ordered Sb$_{2}$Se$_{1.5}$Te$_{1.5}$ (Pmn2$_{1}$, #31), biaxially strained by -0.5% in the (010) plane by PET-MAD-S 1.6+D3(BJ) (machine-learned potential) → energy difference ΔE with respect to the unstrained lattice 0.276 meV/atom, direction-averaged in-plane stress σ$_{ip}$ (positive for tension) -0.275 GPa
HfTi$_{2}$NbSi$_{4}$ (Pmmm, #47), biaxially strained by +2.4% in the (001) plane by MACE-MPA-0 (machine-learned potential) → energy difference ΔE with respect to the unstrained lattice 6.096 meV/atom, direction-averaged in-plane stress σ$_{ip}$ (positive for tension) 2.705 GPa
CaC2-type BaO$_{2}$, +3% axial strain in the [110] direction by PET-OMat-S (machine-learned potential) → energy difference ΔE with respect to the unstrained lattice 4.667 meV/atom, uniaxial stress (tension positive) 2.744 GPa
TiPdZn$_{2}$ (P4/mmm, #123), biaxially strained by -0.8% in the (100) plane by MACE-MPA-0 (machine-learned potential) → energy difference ΔE with respect to the unstrained lattice 0.220 meV/atom, direction-averaged in-plane stress σ$_{ip}$ (positive for tension) -0.273 GPa